* ZrTa₂WC₄ (C2/m, #12): SOGGA11 density of electronic states g(E) within roughly 0.2 eV on either side of the Fermi level 0.380 states/eV per atom